Simulation summary

With r²SCAN+D3(BJ), we obtain for a neutral missing Ru atom in YRuIrSi2 in I-4m2 (25-atom supercell, referenced to the pure elements) a formation energy of 2.4 eV.